First-principles data

tetragonal KCu7P8N16 (space group #82), nonmagnetic calculation
functional: B3LYP
heat of formation: -0.12 eV atom⁻¹

AgBi2As (space group P4mm)
functional: DFT (r2SCAN)
heat of formation: 0.13 eV atom⁻¹

monoclinic YMoN3 (110) (space group #15)
functional: band alignment in G0W0 (on r2SCAN's bands)
remark: about 0.5 eV more on a face of like energy
ionisation energy of the most stable surface (G₀W₀): 6.51 eV
EA (G0W0, most stable surface): 3.39 eV

tetragonal CaMg24Zn3Ni4O32 (space group #139)
functional: r2SCAN+U
density: 4.29 g/cc
energy above the lowest-energy combination of other phases: 25 meV per atom

cubic Nb (211) (space group #223)
functional: DFT (r2SCAN)
surface energy: 2.24 J m-2
expt.: Nb (Im-3m): mean surface energy = 2.1 J/m² (high temperature, near melting point)

tetragonal ZrMoN (space group #129)
functional: r2SCAN+rVV10
magnetic moment per atom: 0.00 Bohr magnetons per atom

orthorhombic LaPd2Ga (space group #62)
functional: DFT (PBEsol)
magnetic moment per atom: 0.00 Bohr magnetons per atom

hexagonal Al4GeC4 (10-10) (space group #186)
functional: band alignment in G0W0 (on r2SCAN's bands)
remark: a learned potential puts a cut that couldn't be used 0.61 J/m² lower
ionisation energy of the most stable surface (G₀W₀): 5.36 eV
electron affinity from one-shot GW: 3.57 eV

Sc2MgHf (space group Pmm2)
functional: r2SCAN+rVV10
remark: 50% if the elements aren't told apart
percentage of total facet area from the dominant form in the equilibrium morphology: 37.1 %

hexagonal La2Pd6P3 (20-21) (space group #189)
functional: DFT (r2SCAN)
surface energy: 1.25 J m-2

cubic Zn3N2
functional: r2SCANh
V/N: 11.4 Å3/atom

monoclinic Hg3TeSe2 (space group #9)
functional: DFT (r2SCAN)
bulk modulus B0: 46 GPa